DFT results

1. rock-salt SnTe (Fm-3m), Se substituting for Sn, 1 in 16: r2SCAN unit-cell edge length a 6.345 Å, ⟨d⟩ from the doped site to its 6 NNs 3.202 Å, relative change in volume per atom -1.179 %
2. orthorhombic Ti2V4Co5Ir (#44): PET-OMat-S (machine-learned potential) formation energy -0.24 eV atom⁻¹
3. tetragonal ordered In0.25Ga0.5Al0.25As (#82), neutral Ga vacancy (site 1 of 2), 32-atom cell: r2SCAN average outward movement of the atoms coordinating the defect site -0.096 Å, maximum displacement of a host atom from its unrelaxed position 0.118 Å
4. monoclinic Sr3Ag8In3 (#12): r2SCAN+SOC electronic density of states near the Fermi level (within about 0.4 eV) 0.432 states/eV per atom
5. InVCGe (R3m), sheet, 4 layers: rev-vdW-DF2 cleaving energy 0.49 J m⁻²
6. trigonal ordered In0.5Al0.5P0.5Sb0.5 (#156), (11-20)-oriented surface, 6.3 Å film: HISS ionisation energy 5.64 eV
7. triclinic PdSe6I2 (#2), isolated sheet, 2 layers: r2SCAN+D3(BJ)-ATM harmonic mean of the directional hole effective masses 1.090 m_e
8. hexagonal La2NiCuGe2 (#187), (11-20)-oriented surface, 6.2 Å film: PBEsol work function 3.60 eV